Computed values

formula	space group	case	functional	remark	result
LaYAu4	-	(101) film, about 10 Å thick	HSEsol+SOC	doubtful	density of states within about 0.2 eV of the Fermi level 0.398 states/eV per atom
HfZr4C4N	I4/mmm	(110) surface, 4.6 Å film	HSEsol	-	density of states within about 0.2 eV of the Fermi level 0.208 states/eV per atom
NbV₂C₂(11-20) slab	R-3m	10.5 Å slab	HSE06	-	density of states within about 0.2 eV of the Fermi level 0.392 states/eV per atom
MoRu6	-	(001) film, about 12 Å thick ({210} on the underlying cubic axes), with Co for the outermost Ru	LDA	-	density of states within about 0.2 eV of the Fermi level 1.234 states/eV per atom; spin polarisation near the Fermi level -14.11 %; largest spin moment on one atom 1.079 μB
Si₃C(001) slab	Cmcm	8.3 Å slab	r2SCAN	-	density of states within about 0.2 eV of the Fermi level 0.447 states/eV per atom
Ru₂Ni₃Al₅(100) slab	Cmmm	4.1 Å slab	PBEsol	-	density of states within about 0.2 eV of the Fermi level 0.730 states/eV per atom
Pd₈Si₂P(110) slab	C2/m	11.6 Å slab	PBEsol	-	density of states within about 0.2 eV of the Fermi level 0.377 states/eV per atom
VCo₅(100) slab	Cmmm	8.7 Å slab	LDA	doubtful	density of states within about 0.2 eV of the Fermi level 1.455 states/eV per atom; spin polarisation near the Fermi level -44.72 %; largest spin moment on one atom 1.498 μB
PdAuSb₂(10-10) slab	P-3m1	3.7 Å slab	PBEsol	-	density of states within about 0.2 eV of the Fermi level 0.232 states/eV per atom
ScHf5C6	C2/m	(010) surface, 14.7 Å film	HSE06	-	density of states within about 0.2 eV of the Fermi level 0.225 states/eV per atom
Au₃Ag(100) slab	I4/mmm	8.1 Å slab	HISS	doubtful	density of states within about 0.2 eV of the Fermi level 0.265 states/eV per atom
Nb₄Mn₅Al(110) slab	P4/mmm	4.3 Å slab	HSE06	-	density of states within about 0.2 eV of the Fermi level 0.519 states/eV per atom; spin polarisation near the Fermi level -21.03 %; largest spin moment on one atom 3.465 μB
Ni₅GaSe₂	I4/mmm	freestanding sheet, 2 ML	r2SCAN	-	density of states within about 0.2 eV of the Fermi level 0.483 states/eV per atom
Mg₃Sc₄Ru(110) slab	P4/mmm	6.8 Å slab	BEEF-vdW	-	density of states within about 0.2 eV of the Fermi level 1.260 states/eV per atom
D019 WIr3	P63/mmc	-	PBEsol	doubtful	density of states within about 0.2 eV of the Fermi level 0.507 states/eV per atom
SrLaGa₂(010) slab	P2₁/m	10.8 Å slab	rMS-RPBEl	-	density of states within about 0.2 eV of the Fermi level 0.931 states/eV per atom
Pd₈Al(001) slab	I4/mmm	7.7 Å slab	PBEsol	-	density of states within about 0.2 eV of the Fermi level 1.183 states/eV per atom
Zr₄Ag₃	I4/mmm	-	HSE06	-	density of states within about 0.2 eV of the Fermi level 0.450 states/eV per atom
Ba₃FeSb₂O₆(10-10) slab	P-3m1	10.0 Å slab	PBEsol	not the ground state	density of states within about 0.2 eV of the Fermi level 0.321 states/eV per atom; spin polarisation near the Fermi level -47.90 %; largest spin moment on one atom 3.372 μB
TiV₂N(100) slab	P4/nmm	7.5 Å slab	HSE06	-	density of states within about 0.2 eV of the Fermi level 0.458 states/eV per atom
ZrAu₂Al₂(100) slab	P4/nmm	8.1 Å slab	HISS	-	density of states within about 0.2 eV of the Fermi level 0.402 states/eV per atom
In₃AlSb₄(100) slab	C2/m	21.0 Å slab	HSE06	-	density of states within about 0.2 eV of the Fermi level 0.397 states/eV per atom
RuRh₃(100) slab	I4/mmm	7.5 Å slab	PBEsol	-	density of states within about 0.2 eV of the Fermi level 1.753 states/eV per atom
TaPd5Al4	P4/mmm	-	rev-vdW-DF2	-	density of states within about 0.2 eV of the Fermi level 0.439 states/eV per atom